Q: What does optB88-vdW//r2SCAN+rVV10 give for the reaction C4H7O* + H2O → butanal + OH* at a full inhibitor layer of butanal (bound by butanal → C4H7O* + ½ H2; 5.6 per nm²) on clean (100) surface of TiN (supercell area of 1.78 nm²) (remark: r2SCAN+rVV10 missed its lab check on layers' densities and losses)?
A: The E$_{TS}$ relative to the separated reactants is -0.38 eV and the reaction energy from the separated reactants to the separated products, with the surface annealed is -0.11 eV.

Q: What does r2SCAN+rVV10 give for the reaction MoOCl4 → MoOCl3* + Cl* (opening one of the surface's Si-O bonds) on F-terminated amorphous SiO$_2$ (4.1 F nm⁻²) (supercell area of 1.45 nm²) (remark: one patch of a glass that a learned potential made; the slab has a lower form)?
A: The d$_{TS}$(Mo–O) of the bond formed in the reaction is 2.00 angstrom, the d$_{TS}$(Cl–Si) of the bond formed in the reaction is 2.12 angstrom, the d$_{TS}$(Mo–Cl) of the bond cleaved in the reaction is 2.76 angstrom, the d$_{TS}$(O–Si) of the bond cleaved in the reaction is 2.24 angstrom and the lower limit on the imaginary-mode wavenumber at the TS is 70 1/cm.

Q: What does HSE06-D3(BJ)//r2SCAN+rVV10 give for the reaction O-H* + MoO2Cl2 → O-MoO2Cl* + HCl at a full inhibitor layer of (dimethylamino)trimethylsilane (bound by SiMe3(NMe2) + H* → SiC3H9* + C2H7N; 3.1 per nm²) on hydroxylated monoclinic HfO2(-111), with 2.3 terminal OH and 2.3 bridging OH per nm² (1.31 nm² cell) (remark: not checked against measurements)?
A: The reaction energy to the fully separated products, referenced to the separated reactants is 1.32 eV.

Q: What does r2SCAN+rVV10 give for the reaction MoCl5 → MoCl4* + Cl* at a full inhibitor layer of (dimethylamino)trimethylsilane (bound by SiMe3(NMe2) → SiC5H14N* + ½ H2; 2.2 per nm²) on clean Ru(10$\bar{1}$0) surface (supercell area of 0.92 nm²) (remark: r2SCAN+rVV10's magnetism here may be an artefact)?
A: The q$_{Bader}$ of the reacting Mo atom at the transition state is 1.31 e and the q$_{Bader}$ of the reacting Cl atom at the transition state is -0.52 e.

Q: What does transition-state theory on rev-vdW-DF2//r2SCAN+rVV10 give for the reaction Ru(PhEt)(Et-chd) → Ru(Et-chd)* + PhEt* (Ru(PhEt)(Et-chd) = (1-ethyl-1,4-cyclohexadiene)(ethylbenzene)ruthenium) at a full inhibitor layer of aniline (bound by aniline → C6H6N* + ½ H2; 5.4 per nm²) on bare Cu(111) (1.48 nm² cell, gas at 10 Pa) (remark: not checked against measurements; a by-product's leaving isn't counted; a higher saddle may lie on the way; a surface atom is drawn up, over an unknown barrier; from a constrained structure, not a true saddle; the product can fall back, so it assumes a further step that takes 1 s; with estimated vibrations)?
A: The log10 of the net turnover frequency in s⁻¹ at 150 °C, neglecting competing reactions is -33.1, the log10 of the net turnover frequency in s⁻¹ at 250 °C, neglecting competing reactions is -29.1 and the log10 of the net turnover frequency in s⁻¹ at 350 °C, neglecting competing reactions is -26.4.

Task: estimate the optB88-vdW//r2SCAN+rVV10 result for the reaction [C4H9S]* + AlMe2(OiPr) → Me* + [C4H9S]AlMe(OiPr) (AlMe2(OiPr) = isopropoxodimethylaluminium) at a full inhibitor layer of butanethiol (bound by BuSH → C4H9S* + ½ H2; 6.1 per nm²), less one molecule per cell, on clean W(110) surface (supercell area of 1.48 nm²) (remark: not checked against measurements; the reference layer relaxed to a lower form).
Answer: reaction energy to the fully separated products, referenced to the separated reactants 1.76 eV